First-principles data

Formula, Space group, Case, Theory, Bulk modulus [GPa], measured
zirconium palladium silicide (ZrPdSi), "P63mc, hexagonal", -, DFT (PBEsol), 161, -
lanthanum thallium sulfide (LaTlS2), "R-3m, rhombohedral", on the lattice of LaTlSe2, MACE-MPA-0 (machine-learned potential), 26, -
AgCa2AlTe4, I-42m, -, MACE-MPA-0 (machine-learned potential), 32, -
YSi2, C2/m, -, PET-MAD-S 1.6 (machine-learned potential), 83, -
lead(II) oxide, "Fm-3m, cubic", -, DFT (PBEsol), 100, PbO (phase not stated): bulk modulus = 23.1 GPa
titanium gallium nitride (Ti7GaN2), "Fm-3m, cubic", -, DFT (r2SCAN), 173, -
intermetallic RuCoPt2Al6, "P3m1, trigonal", -, DFT (PBEsol), 159, -
intermetallic WCo2Ni2Al5, "R3m, rhombohedral", -, PET-OMat-S (machine-learned potential), 162, -